r2SCAN meta-GGA run on Ti3Si5C8 [Pm], C-site Ge (site 3 of 8), 1 of 16 replaced finished: ΔE_sub = 3.8 eV
HSE06+D3(BJ) run on ordered AuBr0.5I0.5 [Cmme], Au-site Zn (6-fold site), 1 of 16 replaced (remark: doubtful: it relaxed to a cell whose proportions differ from the given one's by over 8%) finished: ΔE_sub = 0.2 eV
mBEEF run on wolframite-type MgWO4, W-site Lu, 1 of 8 replaced (remark: doubtful: it includes the strain energy of another functional's geometry) finished: ΔE_sub = 3.6 eV
r2SCAN+rVV10 run on BaGa4O7 [Pmn21], Ga-site Pb (site 2 of 2), 1 of 16 replaced (remark: doubtful: it includes the strain energy of another functional's geometry) finished: ΔE_sub = 3.8 eV
PET-OMAD-S+D3(BJ) (machine-learned potential) run on stannite Cu2ZnGeS4 [I-42m], Pb substituting for Zn, 1 in 4 finished: ΔE_sub = 1.8 eV
r2SCAN meta-GGA run on AlB2-type ScB2 [P6/mmm], Cl substituting for B, 1 in 16 finished: ΔE_sub = 3.1 eV
PET-OMat-S (machine-learned potential) run on MgAl2O4 [Cmcm], Al-site Ta, 1 of 12 replaced finished: ΔE_sub = 4.2 eV
PBEsol+SOC run on Al7P2As5 [Imm2], Si substituting for As (site 3 of 3), 1 in 10 finished: ΔE_sub = 2.1 eV
MACE-MPA-0 (machine-learned potential) run on Ca3PdGa3Ge2 [P31m], Ge-site Si, 1 of 6 replaced finished: ΔE_sub = 0.3 eV
HSE06 hybrid DFT run on CsMg4Bi3 [P4/mmm], Mg-site In, 1 of 16 replaced (remark: doubtful) finished: ΔE_sub = 1.2 eV
TM run on alpha-cristobalite GeO2, Ge-site Fe, 1 of 8 replaced (remark: doubtful: it includes the strain energy of another functional's geometry) finished: ΔE_sub = 2.8 eV
PET-MAD-S 1.6 (machine-learned potential) run on Hf2GeSb [R3m], Sb-site Bi, 1 of 13 replaced finished: ΔE_sub = 0.7 eV
HSE06 hybrid DFT run on Mg2CuGa8 [Cmmm], Ga-site Al (site 2 of 3), 1 of 24 replaced finished: ΔE_sub = 0.0 eV
DFT-LDA run on tetradymite-type Sb2SeTe2, Sb-site Fe, 1 of 14 replaced (remark: doubtful: it includes the strain energy of another functional's geometry) finished: ΔE_sub = 1.5 eV
r2SCAN meta-GGA run on SrCa2Pd2 [P4/mbm], Pd-site Au, 1 of 12 replaced finished: ΔE_sub = -0.4 eV
PET-MAD-S 1.6 (machine-learned potential) run on Si5C [Cm], Si-site Sb (site 3 of 10), 1 of 30 replaced finished: ΔE_sub = 1.5 eV
HSE06 hybrid DFT run on KHS [R3m], K-site Na, 1 of 12 replaced (remark: doubtful: it includes the strain energy of another functional's geometry) finished: ΔE_sub = 0.5 eV
SevenNet-0 (machine-learned potential) run on InAl5 [P4/mmm], Al-site Ge (site 1 of 3), 1 of 20 replaced finished: ΔE_sub = 0.2 eV
r2SCAN meta-GGA run on Ta2Nb3C2N3 [P3m1], C-site Se (next to 6 Ta), 1 of 8 replaced finished: ΔE_sub = 1.6 eV
SCAN+rVV10 run on ordered In0.5Ga0.5As0.5Sb0.5 [P3m1], In-site Pb, 1 of 9 replaced (remark: doubtful: it includes the strain energy of another functional's geometry) finished: ΔE_sub = 1.1 eV
r2SCAN meta-GGA run on ordered Sr0.75Ca0.25F2 [I4/mmm], Ca-site Ag, 1 of 4 replaced finished: ΔE_sub = 9.7 eV
DFT-LDA run on UB2C [R-3m], S substituting for C, 1 in 6 (remark: doubtful: it includes the strain energy of another functional's geometry) finished: ΔE_sub = 0.9 eV
r2SCAN+SOC run on Ta3Mo3CN3 [P4mm], Mo-site vanadium (next to 2 N), 1 of 12 replaced (remark: doubtful: it includes the strain energy of another functional's geometry) finished: ΔE_sub = -0.4 eV
DFT (PBEsol) run on LaYAgCu [P4mm], Cu-site Cd, 1 of 8 replaced finished: ΔE_sub = -0.3 eV
DFT (PBEsol) run on In4P2AsSb [I-42m], S substituting for As, 1 in 4 finished: ΔE_sub = -0.1 eV
GAM run on Ni2Ag2Cu2Al9 [P3m1], Mg substituting for Cu (site 2 of 2), 1 in 6 (remark: doubtful: it includes the strain energy of another functional's geometry) finished: ΔE_sub = 1.4 eV
r2SCAN meta-GGA run on wurtzite InP [P63mc], As substituting for P, 1 in 18 finished: ΔE_sub = 0.0 eV
DFT (PBEsol) run on K3ScCl6 [R-3], Pb substituting for Sc, 1 in 4 finished: ΔE_sub = 5.7 eV
HSE06 hybrid DFT run on V3Pd2 [I4/mmm], vanadium-site Ti (13-fold site), 1 of 15 replaced finished: ΔE_sub = -0.5 eV
DFT (PBEsol) run on Ga4Al2P3Sb3 [Pm], Ga-site Zn (next to 1 P and 3 Sb), 1 of 8 replaced finished: ΔE_sub = 0.3 eV
OFR2 run on B20 PtAl [P213], Ta substituting for Pt, 1 in 32 (remark: doubtful: it includes the strain energy of another functional's geometry) finished: ΔE_sub = 3.3 eV
r2SCAN+D3(BJ) run on IrPS3Se [P-1], Se-site As, 1 of 6 replaced finished: ΔE_sub = 1.0 eV